Simulation summary

crystal, symmetry, system, method, remark, result
beta-Ga2O3, C2/m, "F on O's site, on the 4i site with 3 Ga neighbours at a mean 1.91 Å, with the pure elements as reservoirs", r2SCAN with HSE06 band edges, not checked against measurements, formation energy with Fermi level in mid gap -1.42 eV; most stable charge with Fermi level in mid gap 1 e
sphalerite zinc(II) selenide, -, "interstitial C, using elemental reference phases for the atomic chemical potentials", r2SCAN with HSE06 band edges, a lower state may be missing; not checked against measurements, formation energy with Fermi level in mid gap 5.51 eV; most stable charge with Fermi level in mid gap 0.00 e
wurtzite CdS, P63mc, "Ag on Cd's site, with the pure elements as reservoirs", HSE, a lower state may be missing; not checked against measurements, formation energy with Fermi level in mid gap 1.98 eV; most stable charge with Fermi level in mid gap -1 e; formation energy with Fermi level at valence band top (charge 0) 2.52 eV; formation energy with Fermi level at valence band top (charge -1) 3.09 eV
ZrO2, P42/nmc, "B on O's site, with the pure elements as reservoirs", HSE, an unsure finite-size correction; not checked against measurements, formation energy with Fermi level in mid gap -0.26 eV; most stable charge with Fermi level in mid gap 5 e; formation energy with Fermi level at valence band top (charge +5) -14.61 eV
In3AlAs4, P-43m, "B on As's site, an ordered alloy, with the pure elements as reservoirs", r2SCAN+rVV10 with HSE06 band edges, not checked against measurements, formation energy with Fermi level in mid gap 3.44 eV; most stable charge with Fermi level in mid gap -2 e
2H-molybdenum diselenide, -, "Se-site Ge, using elemental reference phases for the atomic chemical potentials", rev-vdW-DF2 with HSE06 band edges, not checked against measurements, formation energy with Fermi level in mid gap 2.44 eV; most stable charge with Fermi level in mid gap -1 e
zinc-blende gallium antimonide, -, "Ga-site Ge, using elemental reference phases for the atomic chemical potentials", rev-vdW-DF2 with HSE06 band edges, an unsure finite-size correction; not checked against measurements, formation energy with Fermi level in mid gap 0.86 eV; most stable charge with Fermi level in mid gap 1 e
α-germanium monotelluride, R3m, "Te-site Se, using elemental reference phases for the atomic chemical potentials", HSE, not checked against measurements, formation energy with Fermi level in mid gap -0.19 eV; most stable charge with Fermi level in mid gap 0.00 e; formation energy with Fermi level at valence band top (charge 0) -0.19 eV
rhombohedral molybdenum(IV) sulfide, -, "S-site Cl, site 3a, first shell 3 × Mo at 2.40 Å on average, μ_i = μ_i(elemental)", r2SCAN+rVV10 with HSE06 band edges, not checked against measurements, formation energy with Fermi level in mid gap 0.78 eV; most stable charge with Fermi level in mid gap 1 e
rutile GeO2, P42/mnm, "B on Ge's site, with the pure elements as reservoirs", rev-vdW-DF2 with HSE06 band edges, not checked against measurements, formation energy with Fermi level in mid gap 1.51 eV; most stable charge with Fermi level in mid gap -1 e
trigonal Te, P3121, "interstitial Cr, with the pure elements as reservoirs", HSE, an unsure finite-size correction; a lower state may be missing; a hybrid suits this metal reservoir poorly; not checked against measurements, formation energy with Fermi level in mid gap 0.41 eV; most stable charge with Fermi level in mid gap 1 e; formation energy with Fermi level at valence band top (charge +2) -0.08 eV; formation energy with Fermi level at valence band top (charge +1) 0.05 eV; formation energy with Fermi level at valence band top (charge 0) 0.65 eV
rutile titania, P42/mnm, "Ti-site Ba, using elemental reference phases for the atomic chemical potentials", r2SCAN with HSE06 band edges, not converged with the cell's size; not checked against measurements, formation energy with Fermi level in mid gap 7.03 eV; most stable charge with Fermi level in mid gap -2 e
silicon carbodiimide nitride, Aea2, "Si-site B, using elemental reference phases for the atomic chemical potentials", HSE, not checked against measurements, formation energy with Fermi level in mid gap 1.37 eV; most stable charge with Fermi level in mid gap -1 e; formation energy with Fermi level at valence band top (charge 0) 3.00 eV; formation energy with Fermi level at valence band top (charge -1) 4.28 eV
CuAu-ordered GaAlAs2, P-4m2, "Si on Al's site, an ordered alloy, with the pure elements as reservoirs", rev-vdW-DF2 with HSE06 band edges, not checked against measurements, formation energy with Fermi level in mid gap 1.20 eV; most stable charge with Fermi level in mid gap 1 e
4H-silicon carbide, -, "C-site Re, site 2a, first shell 4 × Si at 1.89 Å on average, μ_i = μ_i(elemental)", HSE, a hybrid suits this metal reservoir poorly; not checked against measurements, formation energy with Fermi level in mid gap 7.75 eV; most stable charge with Fermi level in mid gap 1 e; formation energy with Fermi level at valence band top (charge +3) 4.82 eV; formation energy with Fermi level at valence band top (charge +2) 5.42 eV; formation energy with Fermi level at valence band top (charge +1) 6.18 eV; formation energy with Fermi level at valence band top (charge 0) 7.95 eV
wurtzite zinc(II) oxide, P63mc, "Zn-site Ca, using elemental reference phases for the atomic chemical potentials", HSE, not checked against measurements, formation energy with Fermi level in mid gap -2.27 eV; most stable charge with Fermi level in mid gap 0.00 e; formation energy with Fermi level at valence band top (charge 0) -2.27 eV
alpha-calcium fluoride, -, "Ca-site Mg, using elemental reference phases for the atomic chemical potentials", r2SCAN with HSE06 band edges, not checked against measurements, formation energy with Fermi level in mid gap 2.12 eV; most stable charge with Fermi level in mid gap 0.00 e
zircon-type hafnium orthosilicate, -, "Hf-site La, using elemental reference phases for the atomic chemical potentials", HSE, a hybrid suits this metal reservoir poorly; not checked against measurements, formation energy with Fermi level in mid gap 1.72 eV; most stable charge with Fermi level in mid gap -1 e; formation energy with Fermi level at valence band top (charge 0) 4.90 eV; formation energy with Fermi level at valence band top (charge -1) 5.33 eV
MgAl2O4 spinel, Fd-3m, "interstitial N, with the pure elements as reservoirs", rev-vdW-DF2 with HSE06 band edges, a lower state may be missing; not checked against measurements, formation energy with Fermi level in mid gap 5.82 eV; most stable charge with Fermi level in mid gap 0.00 e
zinc-blende AlAs, F-43m, "interstitial Ar, with the pure elements as reservoirs", r2SCAN with HSE06 band edges, a lower state may be missing; not checked against measurements, formation energy with Fermi level in mid gap 4.68 eV; most stable charge with Fermi level in mid gap 0.00 e
boron nitride, F-43m, "N-site H, using elemental reference phases for the atomic chemical potentials", HSE, not checked against measurements, formation energy with Fermi level in mid gap 7.39 eV; most stable charge with Fermi level in mid gap 2 e; formation energy with Fermi level at valence band top (charge +2) 1.60 eV; formation energy with Fermi level at valence band top (charge +1) 4.73 eV; formation energy with Fermi level at valence band top (charge 0) 8.14 eV; formation energy with Fermi level at valence band top (charge -2) 16.06 eV
indium gallium zinc oxide, R3m, "In-site Mg, using elemental reference phases for the atomic chemical potentials", HSE, not checked against measurements, formation energy with Fermi level in mid gap -0.68 eV; most stable charge with Fermi level in mid gap -1 e; formation energy with Fermi level at valence band top (charge +1) -0.12 eV; formation energy with Fermi level at valence band top (charge -1) 0.83 eV
2H-tungsten disulphide, -, "W-site Gd, using elemental reference phases for the atomic chemical potentials", rev-vdW-DF2 with HSE06 band edges, not converged with the cell's size; the guest's 4f shell is frozen; not checked against measurements, formation energy with Fermi level in mid gap 0.41 eV; most stable charge with Fermi level in mid gap -1 e
monoclinic hafnium dioxide, P21/c, "interstitial W, using elemental reference phases for the atomic chemical potentials", rev-vdW-DF2 with HSE06 band edges, a lower state may be missing; not checked against measurements, formation energy with Fermi level in mid gap 5.19 eV; most stable charge with Fermi level in mid gap 2 e